DFT results

HSE06 predicts that Cu$_{2}$GeF$_{8}$ (C2/m, no. 12) has a magnitude of the largest Cu magnetic moment within atomic spheres of 0.81 μ_B and a magnitude of the largest F magnetic moment within atomic spheres of 0.12 μ_B.

HSE06 gives V$_{5}$W$_{3}$O$_{20}$ (P$\bar{1}$, no. 2) a magnitude of the largest V magnetic moment within atomic spheres of 0.70 μ_B and a magnitude of the largest O magnetic moment within atomic spheres of 0.11 μ_B.